## TlLuTe2 (P6_3/mmc)
r²SCAN+SOC results
mean electron mass: 0.35 m_e

## Rb4AgI5 (Immm)
DFT (PBEsol) results
mean electron mass: 0.36 m_e

## Sr2CdZnO2Se2 (P3m1), fixed Sr2CdZnO2S2 cell
DFT (r2SCAN) results
mean electron mass: 0.23 m_e

## CdAl4SbAs3Se (Pm), ε_biax = +2.25% in the (100) plane, all other strains zero
hybrid DFT (HSE06) results
mean electron mass: 0.11 m_e

## Hf4ZrS6Se4 (P3m1), pressurized to 0.5 GPa
r²SCAN+D3(BJ) results
mean electron mass: 0.62 m_e

## Pb3ZrTiSnO9 (Cm), -0.5% biaxial strain in the (010) plane
mBJ results
remark: doubtful
mean electron mass: 2.31 m_e

## Ba2SrP2O8 (R-3m)
SOGGA results
mean electron mass: 0.87 m_e

## HP2-SiS2
TASK results
mean electron mass: 0.80 m_e

## C20H13Br2N (P-1)
optB86b-vdW results
remark: doubtful
mean electron mass: 5.56 m_e

## Sc3GaAlSb5 (Imm2)
DFT (r2SCAN) results
mean electron mass: 0.30 m_e

## C26H10N4Se4 (P-1)
r²SCAN+rVV10 results
remark: doubtful
mean electron mass: 1.45 m_e

## Cu2InGaS4 (I-42m), pressurized to 6 GPa
hybrid DFT (HSE06) results
mean electron mass: 0.19 m_e